r²SCAN run on tantalum mononitride (P-6m2, No. 187), magnesium interstitial migration finished: magnetic moment of Mg (in the lowest state) = 0 μB, relaxation volume (in the lowest state) = 14.7 Å³, shortest Mg-N distance (in the lowest state) = 1.84 Å, shortest Mg-Ta distance (in the lowest state) = 2.37 Å